{"compound": "trigonal scandium aluminum nitride (ScAl5N6)", "space_group": "P3m1", "system": "+3% biaxial strain parallel to (0001)", "method": "r²SCANh", "calculated energy gap [eV]": 4.10}